{"compound": "TcReO6", "space_group": "Fm-3m", "method": "DFT (r2SCAN)", "Re εr at 633 nm wavelength": 0.35, "absorptive part ε2 of the complex permittivity for 633 nm light": 0.72}
{"compound": "KAsClF3", "space_group": "P-1", "method": "DFT (r2SCAN)", "electron effective mass mn* (density of states) [m0]": 9.7, "effective density of states in the conduction band at 300 K [cm^-3]": 7.6e+20, "splitting between the lowest and second-lowest conduction bands [eV]": 0.01, "hole effective mass [m0]": 6.3, "mdh* [m0]": 7.8, "effective valence band density of states (300 K) [cm^-3]": 5.4e+20}
{"compound": "Ga2RhY8", "space_group": "C2/m", "method": "DFT (r2SCAN)", "nearest-neighbour Y–Rh distance [Å]": 2.90, "nearest-neighbour Y–Ga distance [Å]": 2.97}
{"compound": "RhNb4Ta3", "space_group": "P4/mmm", "method": "DFT (r2SCAN)", "average Bader charge of Ta [e]": -0.05, "average Bader charge of Nb [e]": 0.35, "average Bader charge of Rh [e]": -1.25}
{"compound": "Ga3FeFr4S8", "space_group": "P1", "method": "r²SCAN+rVV10", "3d-projected electron count per Fe site in the occupied bands": 6.2, "centroid of the occupied Fe 3d PDOS (E_VBM = 0) [eV]": -3.60, "4s-projected electron count per Ga site in the occupied bands": 0.9, "centroid of the occupied Ga 4s PDOS (E_VBM = 0) [eV]": -7.31, "4p-projected electron count per Ga site in the occupied bands": 1.7, "3p-projected electron count per S site in the occupied bands": 4.8}
{"compound": "NiNdP", "space_group": "P6_3/mmc", "method": "DFT (r2SCAN)", "ωp [eV]": 3.10, "√⟨v_F²⟩ [×10⁵ m/s]": 3.23, "electrical resistivity times electron MFP [×10⁻¹⁶ Ω m²]": 17.9, "minimum plasma energy ħω_p [eV]": 2.10, "maximum Drude plasma frequency [eV]": 3.50, "resistivity scaling figure of merit ρλ for the best axis [×10⁻¹⁶ Ω m²]": 14.7}
{"compound": "Al4ZnTa", "space_group": "Pmmm", "method": "DFT (r2SCAN)", "interband ε2 at 0.5 eV": 22, "interband ε2 at 0.75 eV": 33, "interband ε2 at 1 eV": 43, "interband ε2 at 1.25 eV": 35, "interband ε2 at 1.5 eV": 32, "interband ε2 at 2 eV": 35}
{"compound": "TiBa2S4", "space_group": "P2_1/c", "method": "r²SCAN+rVV10", "shear modulus μ [GPa]": 15.8, "Young's modulus E [GPa]": 41.8, "Poisson's ratio σ": 0.32, "mass density [g/cm3]": 3.89, "bulk modulus B [GPa]": 38.3, "universal anisotropic index": 1.7}